DFT results

an isolated pair of neutral Ni and Sn atoms, lowest electronic state found, classical scattering by the repulsive part of the potential, Sn striking Ni at rest, by laboratory energy
functional: scalar-relativistic r2SCAN
remark: not checked against measurements
S$_n$(E = 302 eV): 578 eV Å²
S$_n$(E = 907 eV): 1110 eV Å²
S$_n$(E = 3023 eV): 2000 eV Å²
S$_n$(E = 9068 eV): 3210 eV Å²

Co–Br pair (neutral atoms, isolated), lowest state found, repulsive part of V(R), classical collision of moving Br with stationary Co, lab-frame projectile energy
functional: scalar-relativistic r2SCAN
remark: not checked against measurements
S$_n$(E = 236 eV): 422 eV Å²
S$_n$(E = 707 eV): 805 eV Å²
S$_n$(E = 2356 eV): 1470 eV Å²
S$_n$(E = 7068 eV): 2240 eV Å²

an isolated pair of neutral Be and Hg atoms, lowest electronic state found, classical scattering by the repulsive part of the potential, Hg striking Be at rest, by laboratory energy
functional: scalar-relativistic r2SCAN
remark: not checked against measurements
S$_n$(E = 2326 eV): 502 eV Å²
S$_n$(E = 6977 eV): 843 eV Å²
S$_n$(E = 23258 eV): 1280 eV Å²
S$_n$(E = 69774 eV): 1690 eV Å²

an isolated pair of neutral O and La atoms, lowest electronic state found, classical scattering by the repulsive part of the potential, O striking La at rest, by laboratory energy
functional: scalar-relativistic r2SCAN
remark: not checked against measurements
S$_n$(E = 112 eV): 61.5 eV Å²
S$_n$(E = 335 eV): 117 eV Å²
S$_n$(E = 1115 eV): 192 eV Å²

Pd–In pair (neutral atoms, isolated), lowest state found, repulsive part of V(R), classical collision of moving Pd with stationary In, lab-frame projectile energy
functional: scalar-relativistic r2SCAN
remark: not checked against measurements
S$_n$(E = 193 eV): 509 eV Å²
S$_n$(E = 578 eV): 987 eV Å²
S$_n$(E = 1927 eV): 1840 eV Å²
S$_n$(E = 5781 eV): 3040 eV Å²